interstitial Zn near the interface of amorphous SiO2 on amorphous InGaZnO4 (model 2) (3.9 Å into the amorphous SiO2 from interface 2, bonded to 3 O at charge +2, unbonded at charge 0) was studied in HSE (remark: one site in one model; one charge is only metastable; this method missed its lab check; includes rebonding), where its vertical transition level relative to the a-InGaZnO₄ valence band maximum, q = 0 → +1 equals 1.88 eV, its reorganisation energy released in charge state +1 after vertical charge transition from 0 equals 1.55 eV and its total mass-weighted displacement, +1/0 equals 10.0 amu^½ Å. Within HSE06 ΔSCF on r2SCAN geometries, an In atom (with a share of the trapped electrons; neighbours O at 2.14, 2.17, 2.20, 2.27 and 2.49 Å; nearest metal Ga at 2.68 Å; 2.75 Å from the defect) at interstitial H (charge -1; as a hydroxyl; nearest metals Ga at 2.5 Å, In at 2.7 Å, In at 2.8 Å, In at 3.2 Å and Ga at 3.2 Å) in a-In–Ga–Zn–O with cation ratio In:Ga:Zn = 1:4:1 (remark: not checked against measurements; a learned potential made the glass; metals trap two of the electrons, and in HSE06 such forms are almost never as stable as charge +1; without the cell's charged background, about 0.2 eV higher per unit of positive charge) is found to have a ΔEB(In 3d) with respect to the pristine-film In average of -0.75 eV. Within r2SCAN+rVV10//rev-vdW-DF2, Cl(ads) on NbSi₂(101̄2) (Si termination, Nb precoverage 16.9 nm⁻²) (in-plane cell area 1.53 nm²) (remark: the same calculation in rev-vdW-DF2 missed its lab check on clean surfaces; the surface itself rearranges; the layer rearranges into a lower form than its reference; an adsorbed state may be short-lived; the layer is metastable) is found to have an energy of adsorption (negative = exothermic) of -5.25 eV and a shift in adsorption energy vs. the clean surface (positive if weaker) of -1.44 eV. A substitutional zinc impurity at the silicon site in Ir1 Si1 [Pnma] (chemical potentials bounded by the elemental phases or spontaneous vacancy formation, competing compounds not considered) was studied in PBEsol on r2SCAN geometries (remark: not checked against measurements), where its solution energy of Zn under Ir-rich conditions, relative to bulk Zn equals 0.25 eV and its solution energy of Zn under Si-rich conditions, relative to bulk Zn equals 1.71 eV. Within rev-vdW-DF2, the reaction SiHC(CH3)(NCH3)2* → Me-amd* + SiH* on Co(0001) (Me-amd: N,N'-dimethylacetamidinate) (remark: the saddle has no imaginary mode on a rigid slab) is found to have a C-Si separation at the saddle point for the dissociating bond of 2.31 angstrom, a q_Bader(ads) at the TS of -0.64 e and a ZPE correction to the forward barrier of -0.02 eV. C on O's site next to interstitial Li in α-quartz SiO2 [P3221] (charge 0, spin 1/2, about C1 symmetry, nucleus: O with 2 Si at 1.60 Å, 2.79 Å from the atom with the most spin) was studied in r2SCAN on HSE06 geometries (remark: in a test radical the isotropic part was over 25% off the all-electron value), where its ¹⁷O Fermi contact term equals -3.93 MHz and its anisotropic part b of the ¹⁷O hyperfine interaction (A∥ = a_iso + 2b) equals -3.70 MHz. Within r²SCAN, a Zn atom (bonded to 4 O; 2.30 Å from the defect) at an O vacancy holding one H (charge -1; as H on metal; the missing O was bonded to 1 In and 2 Zn; nearest metals Zn at 1.6 Å, Zn at 1.8 Å, In at 1.8 Å, Zn at 2.8 Å and In at 2.9 Å) in a-In–Ga–Zn–O with cation ratio In:Ga:Zn = 1:1:4 (remark: not checked against measurements; a learned potential made the glass; metals trap two of the electrons, and in HSE06 such forms are almost never as stable as charge +1; without the cell's charged background, about 0.2 eV higher per unit of positive charge; with the core hole its sign may differ) is found to have an initial-state ΔBE(Zn 1s) vs. the Zn mean in the defect-free film of -0.10 eV and an initial-state zinc 1s core-electron binding energy minus that of the same atom without the defect of -0.17 eV. Within rev-vdW-DF2 with HSE06 band edges, a substitutional gold impurity at the indium site in Al7 In1 N8 [Cm] (chemically ordered alloy, elemental reservoirs (Δμi = 0 for all species)) (remark: not checked against measurements) is found to have a defect formation energy at mid-gap of 4.38 eV and a preferred defect charge q with the electron chemical potential at mid-gap of -1 e. the reaction cyclo[CH2CH2CHCHCH2CHCHCH]* → cyclo[CH2CHCHCH2CHCHCHCH]* + H* on Rh(100) was studied in rev-vdW-DF2 (remark: not checked against measurements), where its reaction energy for separately adsorbed reactants and products equals -0.61 eV. Within HSE06 on r2SCAN+rVV10 geometries, a 2-QL In₂S₃ film (α-In₂Se₃ prototype) with AcBbA–BcCaB stacking and a tetrahedral–tetrahedral interface (biaxially strained by -2%, stacking written from the bottom layer up, anion sites capitalized) (remark: not checked against measurements; a layer's own planes slip at some shifts, so it may keep its form only by symmetry) is found to have a calculated VBM–CBM gap of 1.89 eV. rutile-type TiO₂ with 1 substitutional In on the Ti sublattice and 1 interstitial Li per 16-formula-unit cell (most stable of the configurations tested, unstressed, P1 space group) was studied in DD-PBE0 on r2SCAN+rVV10 geometries (remark: not checked against measurements; the rutile cell can't hold a distortion that may lower it), where its calculated VBM–CBM gap equals 3.25 eV. the aqueous oxidation of the Si-Si bond of SiH(OSiH3)(SiH3)-SiH3 (a cluster model of silicon's native oxide) by H2O2 with NH3 (3 further explicit waters, etchant at 1 mol/L, its parts already together, multistep oxidation) was studied in LC-ωPBE-D3(BJ)/SMD//B3LYP-D4 (remark: this method missed its lab check), where its free energy of the pre-reaction complex with respect to the isolated reactants at 25 °C equals 30.6 kJ mol⁻¹, its ΔG of the adduct intermediate with respect to the separate reactants at 25 °C equals 25.0 kJ mol⁻¹, its Gibbs free energy of TS2 (Si–O formation, Si–Si and O–O cleavage, H transfer) relative to the separated reactants at 25 °C equals 68.9 kJ mol⁻¹ and its Gibbs free energy of the product complex relative to the separated reactants at 25 °C equals -495.6 kJ mol⁻¹.